DFT results

At the SCC-DFTB (tight binding) level, hexagonal diamond Si (#194) shows an energy relative to the diamond cubic phase of 9.98 meV atom⁻¹.